First-principles data

When As on the Te site (site 4 of 5) in ordered Cd₀.₄Zn₀.₆Te (R3m, #160) (1/20 substitution) is calculated with GGA-PBEsol, the substitution energy is 1.21 eV.
When a neutral C interstitial defect in Zn₈Hf (I4/mmm, #139) (27-atom host supercell, Hf-rich regime) is calculated with SOGGA (remark: doubtful: it includes the strain energy of another functional's geometry), the formation energy is 1.31 eV.
When ordered MnSi₀.₅Ge₁.₅ (Amm2, #38) is calculated with LDA (remark: not the ground state), the volume is 12.6 Å³/atom.
We ran r²SCAN on Ge on the In site (next to 4 As) in ordered InP₀.₅As₀.₅ (Pmn2₁, #31) (1/16 substitution) (remark: doubtful) and found that its substitution energy is 1.31 eV.
When Re substituting for Si in CsCl-type RuSi (Pm-3m) (1 in 16) is calculated with HSE, the substitution energy is 3.66 eV.
When Ga on the Al site in Al₂Mo₅Ti (R3̄m, #166) (1/8 substitution) is calculated with r²SCAN, the substitution energy is 0.25 eV.
We ran GGA-PBEsol on a neutral missing C atom (site 2 of 5) in MoTiZr₃C₅ (Cm, #8) (cell size N_atoms = 30) and found that its density of states within about 0.4 eV of the Fermi level is 0.333 states/eV per atom.
We ran r²SCAN on Pb₂SO₄F₂(001) surface (C2/c, #15) (4.1 Å thick layer) and found that its surface energy is 0.28 J/m2.
When ordered Zn₀.₁₂₅Cd₀.₁₂₅Hg₀.₇₅Te (Pm, #6) is calculated with PET-MAD-S 1.6 (machine-learned potential), the formation energy is -0.30 eV/atom.
When Ag₃Y₂Ba(110) surface (P4/mmm, #123) (5.2 Å thick layer) is calculated with r²SCAN (remark: doubtful), the density of states within about 0.2 eV of the Fermi level is 1.023 states/eV per atom.
When a neutral missing Co atom (next to 6 Co and 6 Pd) in PdCo₂ (P6̄2m, #189) (36-atom host supercell, Pd-rich regime) is calculated with GGA-PBEsol, the formation energy is 1.97 eV.
When Sr₃AsBi (Pmmn, #59) is calculated with r2SCAN-L, the electron effective mass is 0.15 m_e.
When a (010) slab of Al₄AuPtBa₂ (about 8 Å thick, orientation given in the ordered crystal's axes, with tin in place of the outermost aluminum) is calculated with r²SCAN, the work function is 3.72 eV.
When a neutral Sr vacancy in Sr2AuSb (P4/mmm) (32-atom cell) is calculated with r²SCAN, the mean outward shift of the defect site's first shell of neighbours is 0.152 Å and the largest shift of a host atom is 0.289 Å.
When ZrKF₅ (Immm, #71) is calculated with r2SCAN-L (remark: doubtful: it includes the strain energy of another functional's geometry), the formation energy is -3.61 eV/atom.
We ran r²SCAN on neutral interstitial La in Ag₂Au₁₀La (P1̄, #2) (cell size N_atoms = 26) and found that its density of states within about 0.4 eV of the Fermi level is 0.331 states/eV per atom.
We ran mTASK on Cr₂PdTe₄ (I4₁/amd, #141) and found that its density of states within about 0.4 eV of the Fermi level is 0.476 states/eV per atom, its spin polarisation near the Fermi level is -26.54 % and its largest spin moment on one atom is 3.687 μB.
When a neutral missing vanadium atom (next to 13 V and 1 Zn) in ZnV₈ (I4/mmm, #139) (cell size N_atoms = 27) is calculated with GGA-PBEsol, the density of states within about 0.4 eV of the Fermi level is 1.255 states/eV per atom.
We ran r2SCAN+D3(BJ)+SOC on Se on the S site (6-fold site) in ZrSc₆S₈ (Fm3̄m, #225) (1/32 substitution) and found that its density of states within about 0.4 eV of the Fermi level is 0.502 states/eV per atom.
We ran MS1 on HfTlS₂Cl(001) surface (P2₁/m, #11) (8.4 Å thick layer) (remark: doubtful: it includes the strain energy of another functional's geometry) and found that its surface energy is 0.08 J/m2.
We ran GGA-PBEsol on Zr on the Ta site in MnNbTaB₄ (Imm2, #44) (1/5 substitution) and found that its lattice constant a is 3.058 Å, its lattice constant b is 3.209 Å, its lattice constant c is 13.69 Å, its mean distance from the doped site to its 7 nearest neighbours is 2.391 Å and its change in volume per atom is 1.107 %.
When LiNa₅O₆ (R32, #155) is calculated with GGA-PBEsol, the volume is 12.2 Å³/atom.
We ran GGA-PBEsol on the (001) surface of Mo2VO6 (P42/mnm) (12.5 Å film) and found that its density of states within about 0.2 eV of the Fermi level is 0.438 states/eV per atom, its spin polarisation near the Fermi level is 28.27 % and its largest spin moment on one atom is 0.842 μB.
We ran MACE-MPA-0 (machine-learned potential) on Al₄NiPtRu₂(110) surface (P4mm, #99) (6.4 Å thick layer) and found that its surface energy is 1.76 J/m2.